| Crystal | Theory | Remark | Energy of the Mn interstitial or interstitialcy above the most stable state of Mn there [eV] |
|---|---|---|---|
| Mn diffusion along the Σ5 (001) twist GB in fcc Cu | PBEsol | the same calculation in r2SCAN missed its lab check; may depend on the cell's width | 0.65 |